Calculations on Cu transport along the Σ7 symmetric tilt grain boundary of fcc Ir (boundary plane (321), tilt axis [-111]) with DFT-PBEsol (remark: the same calculation in r2SCAN missed its lab check) yield an energy change on segregation from the lowest-energy site in bulk Ir (negative if energetically favourable) of -0.16 eV.
With DFT-r2SCAN, we obtain for H diffusion along the coincidence interface of Ir(111) with N-terminated WC-type TaN(0001) (matched at 16:13 surface cells, rotated by 13.9°, TaN strained by 2.7% and 2.7%) (remark: this method missed its lab check; an idealized interface) an energy change on segregation from the lowest-energy site in bulk Ir (negative if energetically favourable) of -1.48 eV.
Calculations on lateral S diffusion within the coincidence-lattice interface of Ir(111) on N-terminated TiN(111) (matched at 16:13 surface cells, rotated by 13.9°, TiN strained by 0.8% and 0.8%) with DFT-PBEsol (remark: the same calculation in r2SCAN missed its lab check; an idealized interface) yield an energy change on segregation from the lowest-energy site in bulk Ir (negative if energetically favourable) of -2.60 eV.
With DFT-PBEsol, we obtain for Cu diffusion along the coincidence interface of Ir(111) with O-terminated α-quartz SiO2(0001) (matched at 13:4 surface cells, rotated by 13.9°, SiO2 strained by -0.4% and -0.4%) (remark: the same calculation in r2SCAN missed its lab check; an idealized interface) an energy change on segregation from the lowest-energy site in bulk Ir (negative if energetically favourable) of -0.99 eV.